DFT results

Calculations on a surface Zn atom (bonded to 3 O, and to O of the adsorbate; 1.6 Å below the adsorbate-free surface's top heavy atom) beside intact adsorbed acetic acid on InGaZnO4 (amorphous, bare surface) (adsorption density 0.86 nm⁻²) with r²SCAN ΔSCF on r²SCAN+rVV10 geometries (remark: its lab check passed, but had no case like this; one small patch, and a learned potential made the glass; its calibration, in a metal, may not carry over; at best metastable, as a reacted form is lower) yield a Zn 2p3/2 binding energy (referenced to the vacuum level of the adsorbate-free surface, calibrated to one measured line) of 1027.41 eV.
Calculations on a surface Zn atom (bonded to 4 O, and to Cl of the adsorbate; 1.2 Å below the adsorbate-free surface's top heavy atom) beside reacted BCl3 (split into BCl (on O) and 2 × Cl (on Zn)) on hydroxylated wurtzite ZnO(0001), with 5.6 bridging OH per nm² (coverage 0.92 per nm²) with PBEsol ΔSCF on r²SCAN+rVV10 geometries (remark: its lab check passed, but had no case like this; the slab has an unscreened polarization field; the slab's own field lowers the top's lines by roughly 0.2 eV against the substrate's; its calibration, in a metal, may not carry over; other products may be lower) yield a Zn 2p3/2 binding energy (referenced to the vacuum level of the adsorbate-free surface, calibrated to one measured line) of 1024.24 eV.